First-principles data

Crystal, Symmetry, Case, Functional, Remark, Specific surface energy [J m⁻²]
tetragonal Sc4CS3, "I4/mmm, No. 139", "(1 0 0) slab, 12.6 Å thin film", SevenNet-l3i5 (machine-learned potential), -, 0.52
hexagonal SnAuSc, "P6_3mc, No. 186", "(10-10) slab, 11.8 Å thin film", r²SCAN+D3(BJ)-ATM, -, 1.60
α′-InAg3, -, "(3 1 1) slab, 5.0 Å thin film", WC, doubtful: it includes the strain energy of another functional's geometry, 1.07
orthorhombic Cu2GeSSe2, "Cmc2_1, No. 36", "(1 0 0) slab, 5.8 Å thin film", DFT-PBEsol, -, 0.27
CaGeO3 perovskite, Pnma, "(001) surface, 5.3 Å film", vdW-DF, doubtful: it includes the strain energy of another functional's geometry, 0.95
monoclinic SnCdPb3Te5, "Cm, No. 8", "(0 1 0) slab, 4.5 Å thin film", DFT-PBEsol, -, 0.22
monoclinic ThCsS2F, "P2_1/m, No. 11", "(1 0 0) slab, 7.9 Å thin film", SOGGA, -, 0.47
tetragonal Ni3Pt2Fe3Mn2, "P4mm, No. 99", "(1 1 0) slab, 5.5 Å thin film", r²SCAN+rVV10, not the ground state; doubtful: it includes the strain energy of another functional's geometry, 2.31
tetragonal ordered Cd0.5Hg0.5Te, "I-42d, No. 122", "(1 1 0) slab, 13.8 Å thin film", r²SCAN+D3(BJ)-ATM, -, 0.29
trigonal SnPb2S2Se, "P-3m1, No. 164", "(10-10) slab, 10.9 Å thin film", DFT (LDA), doubtful: it includes the strain energy of another functional's geometry, 0.47
YSeF, P63/mmc, "(10-10) surface, 7.0 Å film", r²SCAN+D3(BJ), -, 0.98
Ti2Nb, I4/mmm, "(001) surface, 13.1 Å film", DFT-PBEsol, -, 1.74